First-principles data

Calculations on IrCuS3 (C2/m, #12) with optPBE-vdW (remark: doubtful: it includes the strain energy of another functional's geometry) yield a formation energy of -0.37 eV per atom.

With MACE-MPA-0+D3(BJ) (machine-learned potential), we obtain for Lu2Ge2O7 (C2/m) a formation energy of -2.88 eV per atom.

Calculations on LaB4C4 (P-6m2, #187) with DFT (r2SCAN) yield a formation energy of -0.21 eV per atom.

With DFT (r2SCAN), we obtain for Bi2InO4F (C2/m, #12) a formation energy of -1.66 eV per atom.

Calculations on SrPd2Al (Pmmn, #59) with hybrid DFT (HSE06) (remark: doubtful: it includes the strain energy of another functional's geometry) yield a formation energy of -0.90 eV per atom.

Calculations on TaAgPt3 (Cm, #8) with DFT (r2SCAN) yield a formation energy of -0.45 eV per atom.

Calculations on ZrSi2O6 (C2/c, #15) with DFT (r2SCAN) yield a formation energy of -3.23 eV per atom.

Calculations on LaRhNiSi2 (P4/nmm, #129) with vdW-DF-cx (remark: doubtful: it includes the strain energy of another functional's geometry) yield a formation energy of -0.98 eV per atom.

Calculations on SnSSe (Pccm, #49) with rVV10 yield a formation energy of -0.28 eV per atom.

Calculations on TaWMo (Fmm2, #42) with rev-vdW-DF2 (remark: doubtful: it includes the strain energy of another functional's geometry) yield a formation energy of -0.08 eV per atom.

With mBEEF, we obtain for Hf3Zr3CoIn2 (P-62m) a formation energy of -0.26 eV per atom.

Calculations on Fe13Sn2Ge (P4/mmm) with SCAN+rVV10 (remark: doubtful: it includes the strain energy of another functional's geometry) yield a formation energy of -0.03 eV per atom.